formula, symmetry, case, theory, computed minimum vertical band gap [eV]
trigonal In5GaSe5S, "P3m1, no. 156", [1-100] axis strained uniaxially by -1.5%, HSE06@PBE, 0.941
GeSn3O8, Cmmm, -, PBE, 0.583